Computed values

Compound & Space group & Theory & Remark & net magnetic moment μ [μ_B/atom] \\
\hline
CuHg$_{2}$AlTe$_{4}$ & Pmn2$_{1}$, orthorhombic & r2SCAN & - & 0.00 \\
HfNb$_{5}$C$_{5}$ & C2/m, monoclinic & r2SCAN & - & 0.00 \\
AgIn$_{5}$Se$_{4}$S$_{4}$ & P$\bar{4}$2m, tetragonal & r2SCAN+rVV10 & - & 0.00 \\
InSiTe$_{3}$ & P$\bar{3}$1m, trigonal & vdW-DF-cx & - & 0.00 \\
K$_{5}$AuI$_{4}$ & I4/mmm, tetragonal & r2SCAN+rVV10 & - & 0.00 \\
β-Gd$_{2}$Mo$_{3}$O$_{12}$ & P$\bar{4}$2$_{1}$m, tetragonal & r2SCAN & the magnetic order is undecided & 0.00 \\
YPt2Al2 & I4/mmm & r2SCAN & - & 0.00 \\
BaCa$_{2}$(AsO$_{4}$)$_{2}$ & R$\bar{3}$, rhombohedral & HSE06 & - & 0.00 \\
Mo2O4(P2O7) & Pnma & r2SCAN+U & - & 0.00 \\
Y$_{5}$Se$_{4}$S & I4/mmm, tetragonal & r2SCAN+rVV10 & - & 0.00 \\
Sr2CuGa & R3m & rev-vdW-DF2 & - & 0.00 \\
Al2CTe & I-42d & r2SCAN+rVV10 & - & 0.00 \\
ZrSnO$_{4}$ & Cmmm, orthorhombic & r2SCAN & - & 0.00 \\
3R-GaSe & - & r2SCAN+D4 & - & 0.00 \\
Mg3CdS4 & P-43m & HSE06 & - & 0.00 \\
NaSn$_{4}$S$_{8}$ & C2/m, monoclinic & r2SCAN+rVV10 & - & 0.00 \\